First-principles data

The Ge_La-N_O complex in hexagonal La2O3 [P-3m1, no. 164] (O site (4 × La, 2.37–2.45 Å), q = 0) was studied in r2SCAN (remark: such values missed their lab check, which had only other elements), where its initial-state La 3d binding-energy shift from the perfect crystal (one atom 2.9 Å from the defect's centre) equals 0.05 eV, its initial-state La 3d binding-energy shift from the perfect crystal (mean over 2 atoms 3.1 Å from the defect's centre) equals 0.03 eV, its initial-state La 3d binding-energy shift from the perfect crystal (one atom 3.8 Å from the defect's centre) equals 0.16 eV, its initial-state La 3d binding-energy shift from the perfect crystal (mean over 2 atoms 3.9 Å from the defect's centre) equals 0.04 eV and its initial-state La 3d binding-energy shift from the perfect crystal (mean over 2 atoms 5.6 Å from the defect's centre) equals -0.36 eV.